First-principles data

A pair of substitutional magnesium (replacing ruthenium) and interstitial oxygen atoms in hexagonal Ru (space group P6₃/mmc) (separated by 3.91 Å, 1 host atom adjacent to both, 4 Ru around O, 96-site supercell) was studied in RPBE on rescaled r2SCAN geometries (remark: not checked against measurements; may not be converged with the k-mesh), where its pair binding energy (positive when binding is favorable) equals 0.016 eV.